First-principles data

Calculations on a freestanding 1.87 nm (110) film of cubic osmium monosilicide (Pm-3m, #221) (9 atomic layers, 300 K, current along [001]) with RPBE on rescaled r2SCAN geometries (remark: not checked against measurements) yield a ballistic conductance per unit width G/W of 15.8 G₀/nm, a ballistic electrical conductance divided by cross-section area of 0.646 ×10¹⁵ S/m², a ballistic conductance per unit area relative to bulk of 1.42 and a ratio of electrical conductivity to that of the bulk for a common constant relaxation time of 0.886.
Calculations on a freestanding 1.13 nm (11-20) film of hexagonal molybdenum monophosphide (P-6m2, #187) (7 atomic layers, with 5.6 F atoms/nm² adsorbed in an ordered layer on the top face, 300 K, current along [0001]) with PBEsol + non-self-consistent spin-orbit coupling on rescaled r2SCAN geometries (remark: not checked against measurements; functionals differ widely on its moments) yield a ballistic conductance per unit width G/W of 8.26 G₀/nm, a ballistic electrical conductance divided by cross-section area of 0.569 ×10¹⁵ S/m², a ballistic conductance per unit area relative to bulk of 0.751, a ratio of electrical conductivity to that of the bulk for a common constant relaxation time of 0.390 and a ballistic conductance normalized to the clean-film value in the same crystallographic direction of 1.31.
With r2SCAN meta-GGA, we obtain for a freestanding 0.72 nm (110) film of cubic AlSc (Pm-3m, #221) (3 atomic layers, 300 K, current along [001]) (remark: not checked against measurements) a width-normalised ballistic conductance for a chemical potential shift of -0.2 eV of 6.08 G₀/nm, a width-normalised ballistic conductance for a chemical potential shift of -0.1 eV of 6.18 G₀/nm, a width-normalised ballistic conductance for a chemical potential shift of +0.1 eV of 5.61 G₀/nm and a width-normalised ballistic conductance for a chemical potential shift of +0.2 eV of 4.29 G₀/nm.
Calculations on a freestanding 3.07 nm (100) film of cubic cobalt monosilicide (P2₁3, #198) (56 atomic layers, both faces Co/Si-terminated and cut 1.32 Å above the next Co/Si layer, 300 K, current along the more conductive in-plane <100> axis) with PBEsol on rescaled r2SCAN geometries (remark: not checked against measurements; functionals differ widely on its moments) yield a width-normalised ballistic conductance for a chemical potential shift of -0.2 eV of 10.2 G₀/nm, a width-normalised ballistic conductance for a chemical potential shift of -0.1 eV of 7.74 G₀/nm, a width-normalised ballistic conductance for a chemical potential shift of +0.1 eV of 6.40 G₀/nm and a width-normalised ballistic conductance for a chemical potential shift of +0.2 eV of 8.54 G₀/nm.
With PBEsol on rescaled r2SCAN geometries, we obtain for a free-standing 0.71 nm thick (111) film of Au (Fm-3m) (3 atomic layers, with 6.8 N atoms/nm² adsorbed in an ordered layer on the top face, 300 K, current along [1-21]) (remark: not checked against measurements) a ballistic conductance per unit width G/W of 5.70 G₀/nm, a ballistic electrical conductance divided by cross-section area of 0.625 ×10¹⁵ S/m², a ballistic conductance per unit area relative to bulk of 0.707, a ratio of electrical conductivity to that of the bulk for a common constant relaxation time of 0.400 and a ballistic conductance normalized to the clean-film value in the same crystallographic direction of 0.680.
With RPBE on rescaled r2SCAN geometries, we obtain for a freestanding 1.94 nm (001) film of tetragonal zirconium trialuminide (I4/mmm, #139) (D023 structure, 13 atomic layers, both faces Al-terminated and cut 2.14 Å above the next Al/Zr layer, 300 K, current along [110]) (remark: not checked against measurements) a ballistic conductance per unit width G/W of 13.0 G₀/nm, a ballistic electrical conductance divided by cross-section area of 0.515 ×10¹⁵ S/m², a ballistic conductance per unit area relative to bulk of 1.22 and a ratio of electrical conductivity to that of the bulk for a common constant relaxation time of 1.05.
With PBEsol on rescaled r2SCAN geometries, we obtain for a freestanding 0.47 nm (112) film of tetragonal HfAl₃ (I4/mmm, #139) (D022 structure, 2 atomic layers, 300 K, current along [11-1]) (remark: not checked against measurements) a ballistic conductance per unit width G/W of 2.13 G₀/nm, a ballistic electrical conductance divided by cross-section area of 0.352 ×10¹⁵ S/m², a ballistic conductance per unit area relative to bulk of 0.727 and a ratio of electrical conductivity to that of the bulk for a common constant relaxation time of 0.646.
Calculations on a freestanding 0.78 nm (10-11) film of hexagonal tantalum disilicide (P6₂22, #180) (20 atomic layers, both faces Si-terminated and cut 0.67 Å above the next Si layer, 300 K, current along [11-2-3]) with PBEsol on rescaled r2SCAN geometries (remark: not checked against measurements) yield a width-normalised ballistic conductance for a chemical potential shift of -0.2 eV of 1.90 G₀/nm, a width-normalised ballistic conductance for a chemical potential shift of -0.1 eV of 1.63 G₀/nm, a width-normalised ballistic conductance for a chemical potential shift of +0.1 eV of 2.68 G₀/nm and a width-normalised ballistic conductance for a chemical potential shift of +0.2 eV of 3.40 G₀/nm.
Calculations on a freestanding 1.96 nm (0001) film of trigonal tantalum heminitride (P-3m1, #164) (12 atomic layers, both faces Ta-terminated and cut 1.26 Å above the next N layer, 300 K, current along [1-100]) with RPBE on rescaled r2SCAN geometries (remark: not checked against measurements) yield a width-normalised ballistic conductance for a chemical potential shift of -0.2 eV of 14.9 G₀/nm, a width-normalised ballistic conductance for a chemical potential shift of -0.1 eV of 14.6 G₀/nm, a width-normalised ballistic conductance for a chemical potential shift of +0.1 eV of 14.7 G₀/nm and a width-normalised ballistic conductance for a chemical potential shift of +0.2 eV of 14.8 G₀/nm.
With PBEsol + non-self-consistent spin-orbit coupling on rescaled r2SCAN geometries, we obtain for a free-standing 1.46 nm thick (110) film of PtAl2 (Fm-3m) (7 atomic layers, 300 K, current along [1-10]) (remark: not checked against measurements) a ballistic conductance per unit width G/W of 11.5 G₀/nm, a ballistic electrical conductance divided by cross-section area of 0.609 ×10¹⁵ S/m², a ballistic conductance per unit area relative to bulk of 0.711 and a ratio of electrical conductivity to that of the bulk for a common constant relaxation time of 0.487.
Calculations on a freestanding 1.14 nm (110) film of orthorhombic titanium disilicide (Cmcm, #63) (20 atomic layers, both faces Si-terminated and cut 0.40 Å above the next Si layer, 300 K, current along [001]) with PBEsol on rescaled r2SCAN geometries (remark: not checked against measurements) yield a ballistic conductance per unit width G/W of 3.89 G₀/nm, a ballistic electrical conductance divided by cross-section area of 0.267 ×10¹⁵ S/m², a ballistic conductance per unit area relative to bulk of 0.696 and a ratio of electrical conductivity to that of the bulk for a common constant relaxation time of 0.356.
With r2SCAN meta-GGA, we obtain for a freestanding 0.64 nm (010) film of orthorhombic AlCu₃ (Pmmn, #59) (with the a axis shorter than b, 5 atomic layers, both faces Al/Cu-terminated, 300 K, current along [100]) (remark: not checked against measurements) a width-normalised ballistic conductance for a chemical potential shift of -0.2 eV of 9.16 G₀/nm, a width-normalised ballistic conductance for a chemical potential shift of -0.1 eV of 9.53 G₀/nm, a width-normalised ballistic conductance for a chemical potential shift of +0.1 eV of 8.64 G₀/nm and a width-normalised ballistic conductance for a chemical potential shift of +0.2 eV of 8.28 G₀/nm.
Calculations on a free-standing 1.31 nm thick (110) film of Ru2Al3 (I4/mmm) (6 atomic layers, 300 K, current along [1-10]) with PBEsol on rescaled r2SCAN geometries (remark: not checked against measurements) yield a ballistic conductance per unit width G/W of 8.34 G₀/nm, a ballistic electrical conductance divided by cross-section area of 0.496 ×10¹⁵ S/m², a ballistic conductance per unit area relative to bulk of 0.957 and a ratio of electrical conductivity to that of the bulk for a common constant relaxation time of 0.585.
Calculations on a freestanding 3.11 nm (111) film of cubic iridium (Fm-3m, #225) (14 atomic layers, with 7.8 N atoms/nm² adsorbed in an ordered layer on the top face, 300 K, current along [1-21]) with PBEsol on rescaled r2SCAN geometries (remark: not checked against measurements) yield a ballistic conductance per unit width G/W of 60.2 G₀/nm, a ballistic electrical conductance divided by cross-section area of 1.51 ×10¹⁵ S/m², a ballistic conductance per unit area relative to bulk of 0.744, a ratio of electrical conductivity to that of the bulk for a common constant relaxation time of 0.574 and a ballistic conductance normalized to the clean-film value in the same crystallographic direction of 0.889.
With PBEsol on rescaled r2SCAN geometries, we obtain for a freestanding 0.52 nm (010) film of orthorhombic palladium monosilicide (Pnma, #62) (3 atomic layers, 300 K, current along [001]) (remark: not checked against measurements) a width-normalised ballistic conductance for a chemical potential shift of -0.2 eV of 2.63 G₀/nm, a width-normalised ballistic conductance for a chemical potential shift of -0.1 eV of 2.97 G₀/nm, a width-normalised ballistic conductance for a chemical potential shift of +0.1 eV of 3.90 G₀/nm and a width-normalised ballistic conductance for a chemical potential shift of +0.2 eV of 3.78 G₀/nm.
Calculations on a freestanding 3.89 nm (010) film of orthorhombic hafnium disilicide (Cmcm, #63) (26 atomic layers, both faces Si-terminated and cut 2.10 Å above the next Hf layer, 300 K, current along [001]) with RPBE on rescaled r2SCAN geometries (remark: not checked against measurements) yield a width-normalised ballistic conductance for a chemical potential shift of -0.2 eV of 19.8 G₀/nm, a width-normalised ballistic conductance for a chemical potential shift of -0.1 eV of 20.1 G₀/nm, a width-normalised ballistic conductance for a chemical potential shift of +0.1 eV of 21.9 G₀/nm and a width-normalised ballistic conductance for a chemical potential shift of +0.2 eV of 24.2 G₀/nm.
With RPBE on rescaled r2SCAN geometries, we obtain for a freestanding 0.75 nm (101) film of tetragonal copper dialuminide (I4/mcm, #140) (12 atomic layers, both faces Al-terminated and cut 0.34 Å above the next Cu layer, with 4.3 O atoms/nm² adsorbed in an ordered layer on the top face, 300 K, current along [1-1-1]) (remark: not checked against measurements) a width-normalised ballistic conductance for a chemical potential shift of -0.2 eV of 5.20 G₀/nm, a width-normalised ballistic conductance for a chemical potential shift of -0.1 eV of 4.78 G₀/nm, a width-normalised ballistic conductance for a chemical potential shift of +0.1 eV of 4.64 G₀/nm and a width-normalised ballistic conductance for a chemical potential shift of +0.2 eV of 5.56 G₀/nm.
Calculations on a freestanding 1.01 nm (110) film of cubic triniobium aluminide (Pm-3n, #223) (11 atomic layers, both faces Nb-terminated and cut 0.92 Å above the next Al layer, 300 K, current along [1-10]) with PBEsol on rescaled r2SCAN geometries (remark: not checked against measurements; functionals differ widely on its moments) yield a ballistic conductance per unit width G/W of 8.59 G₀/nm, a ballistic electrical conductance divided by cross-section area of 0.663 ×10¹⁵ S/m², a ballistic conductance per unit area relative to bulk of 0.667 and a ratio of electrical conductivity to that of the bulk for a common constant relaxation time of 0.525.
Calculations on a freestanding 2.94 nm (110) film of tetragonal moly disilicide (I4/mmm, #139) (13 atomic layers, with 5.6 N atoms/nm² adsorbed in an ordered layer on the top face, 300 K, current along [1-1-1]) with RPBE on rescaled r2SCAN geometries (remark: not checked against measurements) yield a ballistic conductance per unit width G/W of 6.97 G₀/nm, a ballistic electrical conductance divided by cross-section area of 0.182 ×10¹⁵ S/m², a ballistic conductance per unit area relative to bulk of 1.25, a ratio of electrical conductivity to that of the bulk for a common constant relaxation time of 0.849 and a ballistic conductance normalized to the clean-film value in the same crystallographic direction of 0.819.
With PBEsol on rescaled r2SCAN geometries, we obtain for a freestanding 0.52 nm (0001) film of trigonal Al₃Pt₂ (P-3m1, #164) (5 atomic layers, both faces Al-terminated and cut 0.97 Å above the next Pt layer, 300 K, current along [11-20]) (remark: not checked against measurements) a ballistic conductance per unit width G/W of 4.31 G₀/nm, a ballistic electrical conductance divided by cross-section area of 0.644 ×10¹⁵ S/m², a ballistic conductance per unit area relative to bulk of 1.33 and a ratio of electrical conductivity to that of the bulk for a common constant relaxation time of 1.13.
With RPBE on rescaled PBEsol geometries, we obtain for a freestanding 1.19 nm (0001) film of hexagonal cobalt metal (P6₃/mmc, #194) (6 atomic layers, with 9.6 Cl atoms/nm² adsorbed in an ordered layer on the top face, 300 K, current along [11-20]) (remark: not checked against measurements; the adsorbed atoms are so close that they probably repel and overlap) a ballistic conductance per unit width G/W of 13.7 G₀/nm, a ballistic electrical conductance divided by cross-section area of 0.873 ×10¹⁵ S/m², a ballistic conductance per unit area relative to bulk of 0.819, a ratio of electrical conductivity to that of the bulk for a common constant relaxation time of 0.732 and a G↑/(G↑ + G↓) in the ballistic limit (↑ = majority spin) of 44 %.
Calculations on a freestanding 0.7 nm (100) film of orthorhombic Ru₂Si (Pnma, #62) (16 atomic layers, both faces Ru-terminated and cut 0.18 Å above the next Si layer, 300 K, current along [010]) with PBEsol on rescaled r2SCAN geometries (remark: not checked against measurements; functionals differ widely on its moments) yield a width-normalised ballistic conductance for a chemical potential shift of -0.2 eV of 7.42 G₀/nm, a width-normalised ballistic conductance for a chemical potential shift of -0.1 eV of 6.82 G₀/nm, a width-normalised ballistic conductance for a chemical potential shift of +0.1 eV of 7.54 G₀/nm and a width-normalised ballistic conductance for a chemical potential shift of +0.2 eV of 5.73 G₀/nm.
Calculations on a freestanding 1.82 nm (111) film of cubic columbium (Im-3m, #229) (19 atomic layers, 300 K, current along [10-1]) with PBEsol + non-self-consistent spin-orbit coupling on rescaled r2SCAN geometries (remark: not checked against measurements; functionals differ widely on its moments) yield a width-normalised ballistic conductance for a chemical potential shift of -0.2 eV of 20.0 G₀/nm, a width-normalised ballistic conductance for a chemical potential shift of -0.1 eV of 17.0 G₀/nm, a width-normalised ballistic conductance for a chemical potential shift of +0.1 eV of 14.2 G₀/nm and a width-normalised ballistic conductance for a chemical potential shift of +0.2 eV of 13.0 G₀/nm.
With RPBE on rescaled r2SCAN geometries, we obtain for a freestanding 2.88 nm (101) film of tetragonal titanium trialuminide (I4/mmm, #139) (D022 structure, 33 atomic layers, both faces Al-terminated and cut 0.87 Å above the next Al layer, 300 K, current along [010]) (remark: not checked against measurements) a ballistic conductance per unit width G/W of 16.4 G₀/nm, a ballistic electrical conductance divided by cross-section area of 0.435 ×10¹⁵ S/m², a ballistic conductance per unit area relative to bulk of 0.811 and a ratio of electrical conductivity to that of the bulk for a common constant relaxation time of 0.674.